DFT results

| Compound | Symmetry | System | Theory | Remark | Result | experiment |
|---|---|---|---|---|---|---|
| Cu3AsSe4 | I-42m | +1.6% uniaxial strain along [001] | OFR2 | - | calculated energy band gap 0.00 eV | unstrained Cu3AsSe4 (I-42m): band gap 0.88 eV (298 K) |
| Rb₂Sn₂PSb | P3m1, No. 156 | - | PBEsol | - | me* 0.61 mₑ | - |
| Al₅Ga | Cmmm, No. 65 | - | MACE-MPA-0 (machine-learned potential) | - | V/N 16.6 A^3/atom | - |
| Ba₂CaRuO₆ | I4/m, No. 87 | - | PBEsol+SOC | not the ground state | DOS within ~0.4 eV of EF 0.417 states/eV per atom; largest local magnetic moment (spin contribution) 1.144 Bohr magnetons; maximum magnitude of the site-projected orbital moment 0.064 Bohr magnetons | - |
| LaAgSb₂ | P4/nmm, No. 129 | - | mBEEF | - | DOS within ~0.2 eV of EF 0.217 states/eV per atom | - |
| Nb₂PtAu | Cmmm, No. 65 | - | MACE-MPA-0 (machine-learned potential) | - | ΔHf -0.36 eV/atom | - |
| Ti2FeIr2PdAl2 | P-4m2 | - | HSEsol | - | V/N 13.7 A^3/atom | - |
| CsNaMg₂As₂ | P4mm, No. 99 | - | r²SCAN | - | me* 0.18 mₑ | - |
| quaternary Heusler MnCoNiSn | - | +1% (001) biaxial strain | HSE06 | - | DOS within ~0.2 eV of EF 0.169 states/eV per atom; spin polarisation of the electronic states near the Fermi level 46.54 %; largest local magnetic moment (spin contribution) 4.137 Bohr magnetons; strain energy per atom 1.406 meV per atom; mean in-plane stress (negative in compression) 1.699 GPa | - |
| BaSrCl₄ | R3̄m, No. 166 | - | rev-vdW-DF2 | - | ΔHf -2.77 eV/atom | - |
| InSnSe3 | P-31m | - | PBEsol+D3(BJ) | - | ΔHf -0.34 eV/atom | - |
| MgCd₃ | I4/mmm, No. 139 | - | r²SCAN | - | DOS within ~0.2 eV of EF 0.356 states/eV per atom; Drude ħω_p (rms average over x, y and z) 9.230 eV; basal-plane Drude plasma energy ħω_p 9.177 eV; c-axis Drude plasma frequency 9.334 eV; mean ρ0 × λ over crystal directions 8.387 10⁻¹⁶ Ω m²; ρλ figure of merit for basal-plane transport 8.548 10⁻¹⁶ Ω m² | - |